DFT (PBEsol) run on Au4 Ca1 Pt2 (No. 139) finished: elastic Debye temperature = 210.3 K
DFT (r2SCAN) run on Zr3ScCo8Al4 (Pm-3m) finished: elastic Debye temperature = 476.7 K
PET-OMat-S (machine-learned potential) run on Zn2SnSiAs4 (P1) finished: elastic Debye temperature = 287.9 K
SevenNet-0 (machine-learned potential) run on Ge2 Ni1 Pt1 Ti2 (No. 115) finished: elastic Debye temperature = 229.6 K
MACE-MPA-0 (machine-learned potential) run on O5 Sr2 W1 (No. 5) finished: elastic Debye temperature = 244.6 K
DFT (PBEsol) run on As2 La3 P1 (No. 71) finished: elastic Debye temperature = 296.9 K
hybrid DFT (HSE06) run on NiPtSi2 (Pmn21) finished: elastic Debye temperature = 409.3 K
SevenNet-l3i5 (machine-learned potential) run on In1 Mo5 V6 (No. 71) finished: elastic Debye temperature = 309.8 K
DFT (PBEsol) run on Ag2 Br4 Zn1 (No. 111) finished: elastic Debye temperature = 110.1 K
DFT (PBEsol) run on Li1 Lu1 Te2 (No. 166) finished: elastic Debye temperature = 207.2 K
PET-OMAD-S (machine-learned potential) run on Be1 Cd3 Se1 Te3 (No. 8) finished: elastic Debye temperature = 172.9 K
DFT (PBEsol) run on Sc3GeTe2 (Fddd) finished: elastic Debye temperature = 328.2 K
DFT (PBEsol) run on Au2 Cu8 Ge1 (No. 12) finished: elastic Debye temperature = 262.8 K
DFT (PBEsol) run on Bi1 F1 O2 Pb1 (No. 11) finished: elastic Debye temperature = 180.7 K
DFT (PBEsol) run on Ca2 Mg1 Ni2 (No. 71) finished: elastic Debye temperature = 333.0 K
SevenNet-l3i5 (machine-learned potential) run on Ca1 Nb1 O8 V1 Zr1 (No. 119) finished: elastic Debye temperature = 422.1 K